Calculated properties

Q: What does rev-vdW-DF2 give for the reaction CHCO* → CH* + CO* on W(110) (remark: this method missed its lab check)?
A: The Ea from the adsorbed reactant is 0.82 eV.

Q: What does HSE06 on r2SCAN geometries give for an O atom (bonded to 2 In and 2 Ga at 1.91 to 2.22 Å) in amorphous InGaZnO4 (cooled at 3 K/ps) (defect-free, quenched sample 3) (remark: such values missed their lab check; a learned potential made the glass; the sign means little, as η is near 1)?
A: The C_Q (e²qQ/h) of ¹⁷O is -3.14 MHz.

Task: estimate the RPBE ΔSCF on r2SCAN+rVV10 geometries result for an O atom (bonded to 3 Rh of the surface) of reacted O3 (split into O (on Rh) and O2 (on Rh)) on clean Rh(111) (surface concentration Γ = 1.01 nm⁻²) (remark: other products may be lower).
Answer: O 1s binding energy (referenced to the Fermi level, calibrated to one measured line) 529.95 eV

Q: What does PBEsol give for CsCl-type NiAl with a Σ13 (431)[-111] symmetric tilt grain boundary (remark: not checked against measurements)?
A: The σGB (grain boundary energy) is 1.133 J m-2.

Task: estimate the r2SCAN (VASP) result for Ti substituting for Si at the (111) coherent twin boundary in cubic Si (space group Fd-3m) (in the q = 0 charge state) (remark: not checked against measurements; no larger than its uncertainty).
Answer: change in fault energy per 1% of sites, estimated for a dilute random solid solution -0.2 mJ/m²

Q: What does RPBE-D3//r2SCAN+rVV10 give for SiH2Cl2 adsorbed on hydroxylated bixbyite In2O3(111), with 3.4 bridging OH per nm² (coverage 0.56 per nm², reacted: split into SiHCl2 (on O) and H (on O), 1 Si-H bond opened) (remark: not checked against measurements; electrons probably enter the slab's conduction band, so it's sensitive to the cell and method; other products may be lower)?
A: The reactive adsorption energy from the gas (negative if exothermic) is -1.60 eV.

Q: What does r2SCAN+rVV10 give for layered hexagonal AlN co-doped with 4.17 cat% Mg and 2.08 cat% Ta, held flat (stress-free, Al₄₅Mg₂TaN₄₈ SQS supercell, one configuration)?
A: The average AIM (Bader) charge of Al is 2.53 e, the average AIM (Bader) charge of Mg is 1.71 e, the average AIM (Bader) charge of Ta is 2.58 e and the average AIM (Bader) charge of N is -2.49 e.

Task: estimate the PBEsol + Kubo-Greenwood result for a random distribution of Cl on the N sublattice of trigonal Ta₂N (space group P-3m1) (6.1 defects per 100 lattice sites, i.e. 18% of the N sublattice, static lattice, directionally averaged) (remark: not checked against measurements; many defects may have changed form on relaxing; not fully relaxed).
Answer: residual electrical resistivity 104 μΩ·cm and residual resistivity per unit defect concentration 17 μΩ cm per % of sites

Task: estimate the ωB97X-D3(BJ) result for gaseous SiF3(OPh)⁺ (doublet, cation of: trifluoro(phenoxy)silane).
Answer: shortest centre–ligand Si–F bond distance 1.550 Å, max. central atom-ligand distance d(Si-F) 1.560 Å, Si–O distance 1.679 Å, smallest F–Si–F bond angle 111 deg, largest F–Si–F bond angle 113 deg and smallest F–Si–O bond angle 105 deg

Q: What does RPBE on r2SCAN geometries give for Si on Ta's site in amorphous Ta50Si20N30 (mean over sites) (remark: not checked against measurements; a learned potential made the glass; some hops differ from the host atom's; only 2 sites gave a value; sites were chosen for an easy hop of the host's atom)?
A: The binding energy with an adjacent tantalum vacancy, positive when binding is favorable is 0.15 eV.

Q: What does PBEsol on r2SCAN+rVV10 geometries give for the 180° domain wall on (11-20) in R3c LiNb0.364Ta0.636O3 (the Y wall, one random arrangement of 220 sites) (remark: not checked against measurements)?
A: The domain wall energy density is 91 mJ/m² and the average domain wall migration barrier per unit area for a one-step advance of a flat wall is 24 mJ/m².

Task: estimate the r2SCAN+rVV10 with HSE06 band edges result for a Zn substitutional on As in monoclinic As₂Se₃ (Wyckoff position 4e, coordinated by 3 Se at 2.42 Å on average) (remark: a charge may not be stable; this method missed its lab check).
Answer: (3+/+) transition level above the valence band 0.19 eV, (3+/+) transition level below the conduction band 1.81 eV, (+/−) transition level above the valence band 0.45 eV and (+/−) transition level below the conduction band 1.55 eV

Q: What does r2SCAN ΔSCF on HSE06 geometries give for an O atom (bonded to 1 H at 0.96 Å and 2 Al at 1.81 to 1.87 Å; bonded to the added H; 3.6 Å into the amorphous Al2O3 from the interface) at interstitial H (charge +1; 4.2 Å into the amorphous Al2O3 from the interface) in a stack of amorphous Al₂O₃ on cubic bixbyite In₂O₃(001) (remark: atoms' shifts narrowly missed their lab check; one small model of the interface; includes a wider rearrangement of the stack; includes this model's interface dipole)?
A: The core-level O 1s binding-energy shift (relative to the mean line inside the bixbyite In2O3 without the defect) is 3.14 eV.

Task: estimate the ωB97X-D3(BJ) result for the gas-phase ligand exchange MoCl4 + Al(N(CH3)2)3 → Mo(N(CH3)2)Cl3 + Al(N(CH3)2)2Cl.
Answer: entropy of reaction at 298 K and 1 bar 33.9 J/(mol K) and zero-point vibrational energy contribution to the heat of reaction 0.8 kJ mol⁻¹

Q: What does ωB97M-V//ωB97X-D3(BJ) give for the gas-phase dissociation Ta(NtBu)(NH2)⁻ → Ta(NH2) + NtBu⁻ (remark: not checked against measurements)?
A: The dissociation energy at 0 K is 6.27 eV.

Q: What does ωB97M-V//ωB97X-D3(BJ) give for the gas-phase formation of Cu(NH₂NH) and HI from CuI and N₂H₄ by protonolysis (remark: this method missed its lab check on transition metals' reaction enthalpies)?
A: The ΔHr(T = 298 K) is 189.1 kJ mol⁻¹, the ΔG_rxn (100 °C, 1 bar) is 187.3 kJ mol⁻¹, the ΔG_rxn (200 °C, 1 bar) is 186.5 kJ mol⁻¹, the ΔG_rxn (300 °C, 1 bar) is 185.5 kJ mol⁻¹ and the ΔG_rxn (400 °C, 1 bar) is 184.4 kJ mol⁻¹.

Q: What does r²SCAN give for an O atom (bonded to 3 Zn; 3.21 Å from the defect) at an O vacancy holding one H (charge +1; as H on metal; the missing O was bonded to 2 Ga and 2 Zn; nearest metals Ga at 1.9 Å, Zn at 2.1 Å, Zn at 2.5 Å, Ga at 3.0 Å and Zn at 3.1 Å) in amorphous In-Ga-Zn oxide (In:Ga:Zn = 1:3:6) (remark: not checked against measurements; a learned potential made the glass; without the cell's charged background, about 0.2 eV higher per unit of positive charge; with the core hole its sign may differ)?
A: The O 1s binding energy shift in the initial-state approximation, relative to the O mean in the pristine film is -0.63 eV and the initial-state chemical shift of the O 1s XPS binding energy from the same atom's defect-free value is 0.06 eV.

Task: estimate the transition-state theory on r2SCAN+rVV10 result for the reaction MoCl5 → MoCl4* + Cl* at a full inhibitor layer of trimethoxy(propyl)silane (bound by Si(nPr)(OMe)3 → SiC5H13O2* + CH2O* + ½ H2; 2.0 per nm²), less one molecule per cell, on bare Mo(110) (1.54 nm² cell, gas at 10 Pa) (remark: not checked against measurements; with estimated vibrations).
Answer: base-10 logarithm of the Arrhenius A factor for reaction from the adsorbed precursor state in s⁻¹ at 400 °C 13.2 and log10 of the rate constant from the adsorbed state in s⁻¹ at 400 °C 10.1

Q: What does binary-encounter-Bethe (BEB) theory on Hartree-Fock orbitals with an ωB97M-V threshold give for gaseous Ru(PhEt)(cod) (name: (1,5-cyclooctadiene)(ethylbenzene)ruthenium) (remark: not checked against measurements; Hartree-Fock's electronic state may differ from DFT's)?
A: The σ_max (total electron-impact ionization) is 43.9 Å² and the electron ionization (EI) cross-section peak energy is 74 eV.

Q: What does r²SCAN give for an As substitutional on O in Al₂MgO₄ spinel (remark: the spin is unsure)?
A: The number of unpaired spins in charge state +2 is 3, the number of unpaired spins in charge state +1 is 2, the number of unpaired spins in charge state 0 is 1, the number of unpaired spins in charge state -1 is 0.0, the local magnetic moment on the As atom in charge state +2, within its PAW sphere is 1.10 Bohr magnetons and the local magnetic moment on the As atom in charge state +1, within its PAW sphere is 0.74 Bohr magnetons.

Task: estimate the scalar-relativistic CCSD(T) result for an isolated system of one neutral vanadium atom and one neutral ruthenium atom (lowest electronic state found, relative to the separated-atom limit) (remark: not checked against measurements; less sure, as one determinant describes the pair poorly).
Answer: interaction energy at a separation of 1.4 Å 5.776 eV, interaction energy at a separation of 1.6 Å -2.176 eV and interaction energy at a separation of 1.8 Å -3.762 eV

Q: What does scalar-relativistic r2SCAN give for an isolated system of one neutral niobium atom and one neutral lutetium atom (lowest electronic state found, relative to the separated-atom limit) (remark: not checked against measurements)?
A: The interaction energy at a separation of 0.35 Å is 9789.7 eV, the interaction energy at a separation of 0.4 Å is 6704.2 eV, the interaction energy at a separation of 0.45 Å is 4712.2 eV, the interaction energy at a separation of 0.5 Å is 3332.6 eV, the interaction energy at a separation of 0.6 Å is 1732.5 eV and the interaction energy at a separation of 0.7 Å is 977.1 eV.

Task: estimate the r²SCAN result for an excess Cu atom in non-crystalline Ru₃₇Ta₃₇N₂₆ (initial guess: largest voids, structure relaxed, mean across sites) (remark: not checked against measurements; a learned potential made the glass).
Answer: E_sol (ref. bulk Cu) 1.21 eV

Task: estimate the PBEsol result for monoclinic (P21/c) ZrO2 with Mg on 3.12% of the cation sites and compensating vacancies on 1.56% of the O sites (clamped to the polar phase's (111) plane at -1% biaxial strain, in its own lowest orientation, one quasi-random Zr31MgO63 cell) (remark: not checked against measurements; the monoclinic phase is strongly distorted).
Answer: energy above the polar Pca2_1 film 17.5 meV per formula unit